DFT results

substitutional Sb on the Ge or Si site at the SiO₂/Si₀.₅Ge₀.₅(001) heterointerface, 0.81×10¹⁴ per cm² by r2SCAN (remark: a nearly equal site gives another shift; includes band bending; an idealized interface; this method failed its lab check) => dopant-induced potential step at the SiO₂/Si₀.₅Ge₀.₅ interface (positive when SiO₂ bands rise relative to Si₀.₅Ge₀.₅) -0.35 eV
MgY/AlGaN₂(0001̄) by r2SCAN with HSE06 band edges (remark: this method failed its lab check) => n-type Schottky barrier 1.64 eV, p-type Schottky barrier 2.54 eV
TiN(001) on HfO2(100) (polar orthorhombic hafnia structure) by r2SCAN+rVV10 with HSE06 band edges => n-type Schottky barrier 1.58 eV; vs experimental value: TiN on HfO2: Schottky barrier for electrons 2.55 eV (film, thick HfO2 on thin SiO2, zero-field extrapolation, internal photoemission)
SiO₂(001) (P4₁2₁2) covered by tetragonal ZrS(001) by r2SCAN+rVV10 with HSE06 band edges (remark: this method failed a lab check: a barrier's change between two metals on one substrate) => n-type Schottky barrier 2.23 eV, p-type Schottky barrier 5.32 eV
Ga₀.₆Dy₀.₄O₁.₅/GaN heterojunction by dielectric-dependent PBE0 (remark: a learned potential made the glass; 4f levels left out) => calculated E_g (insulator) 5.212 eV
monoclinic Al₂O₃(100) on a cubic ZnTe(110) substrate by r2SCAN+rVV10 with HSE06 band edges => E_v(Al₂O₃) - E_v(ZnTe) -2.52 eV, E_c(Al₂O₃) - E_c(ZnTe) 2.08 eV
MgLa/6H-SiC(0001) by r2SCAN => interfacial energy per unit area (γ_int) 0.96 J/m^2
tetragonal MgGeP₂(001) on a tetragonal ZnSnP₂(100) substrate by r2SCAN+rVV10 with HSE06 band edges (remark: not checked against measurements) => E_v(MgGeP₂) - E_v(ZnSnP₂) -0.30 eV, E_c(MgGeP₂) - E_c(ZnSnP₂) 0.07 eV
monoclinic Ta₂O₅(100) on a cubic LaAlO₃(110) substrate by r2SCAN+rVV10 with HSE06 band edges => E_v(Ta₂O₅) - E_v(LaAlO₃) -0.21 eV, E_c(Ta₂O₅) - E_c(LaAlO₃) -0.39 eV
cubic LuPd(111)/tetragonal CdAs₂(100) by r2SCAN+rVV10 (remark: this method failed a lab check: work of separation) => work of separation 2.13 J/m^2
tetragonal BaHfN₂(001)/orthorhombic BaH₂(001) by r2SCAN+rVV10 => work of separation 0.74 J/m^2, shortest distance across the interface 2.59 Å, dipole-induced potential shift at the interface -0.51 eV
tetragonal AlGaAs₂(001) [zincblende (100)] covered by cubic Cu(100) by r2SCAN+rVV10 with HSE06 band edges (remark: this method failed a lab check: a barrier's change between two metals on one substrate) => n-type Schottky barrier 0.97 eV, p-type Schottky barrier 0.78 eV
cubic RuAl(100)/orthorhombic IrSi(101) by r2SCAN+rVV10 => work of separation 5.21 J/m^2, shortest distance across the interface 2.23 Å, junction contact potential -0.73 eV
LaSi/Si(110), with interfacial Pd by r2SCAN with HSE06 band edges (remark: this method failed its lab check) => n-type Schottky barrier 0.52 eV, p-type Schottky barrier 0.60 eV
Ta(110) on SrO(001) (rock salt structure) by r2SCAN+rVV10 => interfacial distance 2.40 Å
cubic Cs₂SnCl₆(110)/cubic CdS(110) by r2SCAN+rVV10 => work of separation 0.15 J/m^2, shortest distance across the interface 2.92 Å, dipole-induced potential shift at the interface -0.26 eV